Calculated properties

- In2AlScN4 (space group P2/m, no. 10), (001) in-plane biaxial strain of +2%: PBE (remark: without LO-TO splitting) ω_max(Γ) 590 1/cm
- Al3Ag (space group P4/mmm, no. 123), at the lattice parameters of CuAl3: PET-OMat-S (machine-learned potential) (remark: without LO-TO splitting) ω_max(Γ) 365 1/cm